Computed values

According to HSE, interstitial Re in diamond cubic Si [Fd-3m] (charge -1, spin 1, about Td symmetry, nucleus: Si with 4 Si at 2.31 to 2.35 Å, 4.76 Å from the atom with the most spin, mean of 4 alike) (remark: sensitive to the k-mesh) has a net unpaired spin inside the atomic Voronoi polyhedron of 0.013 electrons, a s contribution to the site's PAW-sphere spin magnetisation of -0.002 electrons, a p-projected spin magnetization within the atom's PAW sphere of -0.006 electrons and a d-projected spin magnetization within the atom's PAW sphere of 0.004 electrons.
According to HSE, Fe substituting for Ti in anatase TiO2 (charge +1, spin 3/2, about D2d symmetry, nucleus: Fe with 6 O at 1.85 to 1.86 Å, part of the defect and with the most spin) (remark: a lower, rearranged state exists) has a net unpaired spin inside the atomic Voronoi polyhedron of 2.884 electrons, a s contribution to the site's PAW-sphere spin magnetisation of 0.015 electrons, a p-projected spin magnetization within the atom's PAW sphere of 0.033 electrons and a d-projected spin magnetization within the atom's PAW sphere of 2.823 electrons.
At the HSE level, an interstitial O atom in 4H-SiC (4H polytype, charge +1, spin 1/2, about Cs symmetry, nucleus: Si with 4 C at 1.81 to 1.87 Å, 1.81 Å from the atom with the most spin, mean of 2 alike) shows a net unpaired spin inside the atomic Voronoi polyhedron of 0.007 electrons, a s contribution to the site's PAW-sphere spin magnetisation of -0.004 electrons, a p-projected spin magnetization within the atom's PAW sphere of -0.012 electrons and a d-projected spin magnetization within the atom's PAW sphere of 0.012 electrons.
At the HSE level, the La–H complex (La_Hf–H_i) in monoclinic HfO2 [P21/c, No. 14] (charge -1, spin 1/2, about C1 symmetry, nucleus: Hf with 7 O at 2.04 to 2.24 Å, 5.64 Å from the atom with the most spin) (remark: this charge is never the stable one) shows a net unpaired spin inside the atomic Voronoi polyhedron of 0.008 electrons and a d-projected spin magnetization within the atom's PAW sphere of 0.007 electrons.
According to r2SCAN on HSE06 geometries, a Si monovacancy in zinc-blende Si0.5Ge0.5 (an ordered alloy, charge +1, spin 1/2, about C3v symmetry, nucleus: Ge with 3 Si at 2.41 Å, with the most spin) (remark: sensitive to the k-mesh) has a net unpaired spin inside the atomic Voronoi polyhedron of 0.401 electrons.
According to r2SCAN on HSE06 geometries, Ge on Si's site in α-quartz SiO2 [P3221] (charge -1, spin 1/2, about C1 symmetry, nucleus: Si with 4 O at 1.58 to 1.63 Å, 3.22 Å from the atom with the most spin) (remark: a lower, rearranged state exists) has a net unpaired spin inside the atomic Voronoi polyhedron of 0.005 electrons.
At the HSE level, a native Zr interstitial in monoclinic ZrO2 (charge +1, spin 1/2, about C1 symmetry, nucleus: Zr with 7 O at 2.13 to 2.29 Å and 1 Zr at 2.76 Å, 2.76 Å from the atom with the most spin) shows a net unpaired spin inside the atomic Voronoi polyhedron of 0.295 electrons, a s contribution to the site's PAW-sphere spin magnetisation of 0.025 electrons, a p-projected spin magnetization within the atom's PAW sphere of 0.005 electrons, a d-projected spin magnetization within the atom's PAW sphere of 0.193 electrons and a f component of the site's PAW-sphere spin magnetisation of 0.001 electrons.
According to r2SCAN on HSE06 geometries, a F substitutional in cubic diamond (C) (charge -2, spin 1/2, about Cs symmetry, nucleus: C with 3 C at 1.45 to 1.46 Å, 2.95 Å from the atom with the most spin, mean of 2 alike) has a net unpaired spin inside the atomic Voronoi polyhedron of 0.089 electrons.
At the DD-PBE0 on HSE06 geometries level, the Ti–vacancy complex (Ti_Si–V_N) in β-Si3N4 [P63/m, No. 176] (charge -2, spin 1/2, on the N site with 3 Si at a mean 1.74 Å, about Cs symmetry, nucleus: Si with 4 N at 1.67 to 1.75 Å, 2.99 Å from the atom with the most spin, mean of 2 alike) shows a net unpaired spin inside the atomic Voronoi polyhedron of 0.003 electrons.
According to DD-PBE0 on HSE06 geometries, P on Al's site in alpha-Al2O3 [R-3c] (charge +1, spin 1/2, about C3 symmetry, nucleus: P with 3 O at 1.64 Å, part of the defect and with the most spin) (remark: this charge is never the stable one) has a net unpaired spin inside the atomic Voronoi polyhedron of 0.477 electrons.
According to PBEsol on HSE06 geometries, interstitial N in zinc-blende GaAs [F-43m] (charge 0, spin 1/2, about C2v symmetry, nucleus: Ga with 4 As at 2.46 to 2.49 Å, 6.28 Å from the atom with the most spin, mean of 2 alike) has a net unpaired spin inside the atomic Voronoi polyhedron of 0.008 electrons.
According to r2SCAN on HSE06 geometries, Cu substituting for Zn in ZnO (charge 0, spin 1/2, about Cs symmetry, nucleus: O with 3 Zn at 1.96 to 1.98 Å and 1 Cu at 1.99 Å, 1.99 Å from the atom with the most spin, mean of 2 alike) (remark: its structure isn't quite that of the measured centre) has a net unpaired spin inside the atomic Voronoi polyhedron of 0.040 electrons.